First-principles data

compound & space group & system & method & remark & result \\
\hline
alpha-quartz SiO2 & P3221 & interstitial Na, charge 0, spin 1/2, about C1 symmetry, nucleus: Si with 4 O at 1.69 to 1.76 Å, with the most spin & PBEsol on HSE06 geometries & this charge is never the stable one & integrated spin magnetization in the atom's Voronoi volume 0.527 electrons \\
diamond cubic Si & Fd-3m & Ga on Si's site next to In on Si's site, charge -1, spin 1/2, about C3v symmetry, nucleus: Si with 3 Si at 2.34 to 2.35 Å and 1 Ga at 2.37 Å, 2.37 Å from the atom with the most spin, mean of 3 alike & PBEsol on HSE06 geometries & - & integrated spin magnetization in the atom's Voronoi volume 0.028 electrons \\
4H-SiC & - & substitutional copper on the silicon site (CuSi), 4H polytype, charge -2, spin 1/2, on the hexagonal site of Si, about Cs symmetry, nucleus: Si with 4 C at 1.81 to 1.91 Å, 3.06 Å from the atom with the most spin, mean of 2 alike & DD-PBE0 on HSE06 geometries & - & integrated spin magnetization in the atom's Voronoi volume 0.004 electrons \\
Si2N2O & Cmc21 & vacancy of N, charge -2, spin 1/2, about C1 symmetry, nucleus: Si with 1 O at 1.69 Å, 2 N at 1.77 to 1.80 Å and 1 Si at 2.37 Å, 2.37 Å from the atom with the most spin & r2SCAN on HSE06 geometries & - & integrated spin magnetization in the atom's Voronoi volume 0.173 electrons \\
β-Si$_{3}$N$_{4}$ & P6$_{3}$/m, hexagonal & substitutional titanium on the silicon site (TiSi), charge -1, spin 1/2, about Cs symmetry, nucleus: Si with 4 N at 1.67 to 1.74 Å, 2.99 Å from the atom with the most spin, mean of 2 alike & DD-PBE0 on HSE06 geometries & - & integrated spin magnetization in the atom's Voronoi volume 0.007 electrons \\
HfO$_{2}$ & Pca2$_{1}$, orthorhombic & substitutional nitrogen on the oxygen site (NO), charge +2, spin 1/2, on the O site with 3 Hf at a mean 2.10 Å, about C1 symmetry, nucleus: Hf with 7 O at 2.03 to 2.42 Å, 3.22 Å from the atom with the most spin & HSE06 & the electron may be partly the host's own & integrated spin magnetization in the atom's Voronoi volume 0.007 electrons; l = 1 component of the spin population in the atom's PAW sphere 0.001 electrons; atomic d spin population ρ$_{d}$ (PAW sphere) 0.004 electrons \\